Calculated properties

Task: estimate the LDA result for Al-site Fe (site 1 of 2) in monocalcium aluminate in P21/m, no. 11 (1 out of 8).
Answer: total spin magnetic moment of the cell 5 Bohr magnetons and largest on-site spin moment 3.980 Bohr magnetons

Q: What does PET-OMat-S (machine-learned potential) give for CaPdBi in F-43m?
A: The longitudinal sound velocity v_l (polycrystalline) is 3.315 km/s, the transverse elastic wave velocity in the polycrystal is 1.643 km/s and the Debye temperature Θ_D from the average sound velocity is 184.3 K.

Task: estimate the BEEF-vdW result for CdNi4Y in F-43m, no. 216.
Answer: calculated VBM–CBM gap 0.00 eV

Task: estimate the PBEsol result for Zr-site Hf in hexagonal zirconium monophosphide (1 out of 16).
Answer: substitution energy E_sub 0.20 eV

Q: What does mBEEF give for the (110) surface of B2 LiTl (21.7 Å slab) (remark: doubtful)?
A: The density of states within about 0.2 eV of the Fermi energy is 0.307 states/eV per atom.

Q: What does HSE06+D3 give for I6Mg2Sr in C2/m, no. 12?
A: The volume is 39.6 Å³ per atom.

Q: What does rVV10 give for an isolated sheet of ordered MgBr0.5I1.5 in Pm, no. 6 (1-layer) (remark: doubtful)?
A: The m_e* is 0.37 m_0.

Q: What does MACE-MPA-0 (machine-learned potential) give for Ge-site Ga (5-fold site) in Ca2Ge3Ir4Zn in C222, no. 21 (1 out of 9)?
A: The substitution energy E_sub is 0.35 eV.